Simulation summary

formula	system	functional	aggregate compressional wave velocity VP [km/s]	aggregate shear-wave velocity VS [km/s]	Debye temperature ΘD from the average sound velocity [K]	measured
ZnTe	-1% (001) biaxial strain	GGA-PBEsol	3.860	2.042	224.8	unstrained ZnTe (F-43m): longitudinal speed of sound 3.8 km/s (298 K); unstrained ZnTe (zincblende, F-43m): Debye temperature 223 K (from elastic constants, low-temperature limit)